First-principles data

We ran DFT (PBEsol) on Al$_2$NP [P4/mmm] and found that its V/N is 12 Å^3/atom.
When TaOS [Cmmm] is calculated with DFT (PBE), the V/N is 16 Å^3/atom.
When SnInNi$_2$ [P4mm] (under an applied pressure of 4 GPa) is calculated with PET-OMAD-S (machine-learned potential), the V/N is 16 Å^3/atom.
We ran PBEsol+D3 on SnCdO$_2$ [P4mm] (under an applied pressure of 1 GPa) and found that its V/N is 16 Å^3/atom.
When YGdO$_2$ [R3m] (biaxially strained by +1% in the (0001) plane) is calculated with MACE-MPA-0 (machine-learned potential), the V/N is 19 Å^3/atom.
When Al$_8$Mn$_4$Lu [I4/mmm] (under an applied pressure of 2 GPa) is calculated with DFT (r2SCAN), the V/N is 14 Å^3/atom.
We ran SevenNet-0 (machine-learned potential) on La2PtAuAl6 [Cm] (at 4 GPa) and found that its V/N is 20 Å^3/atom.
When ZnMgO$_2$ [Cm] (Cm-ordered, unlike-pair fraction 44%) is calculated with rigid-ion Morse (force field), the V/N is 12 Å^3/atom.
When Nb2AsP [Cm] (-0.8% uniaxial strain along [100]) is calculated with PET-OMAD-S (machine-learned potential), the V/N is 16 Å^3/atom.
When Cu3PTe4 [I-42m] is calculated with DFT (PBEsol), the V/N is 25 Å^3/atom.
When inverse perovskite SnSr$_3$O is calculated with SevenNet-l3i5 (machine-learned potential), the V/N is 28 Å^3/atom.
We ran DFT (PBEsol) on SnGe$_3$Se$_4$ [Cm] and found that its V/N is 23 Å^3/atom.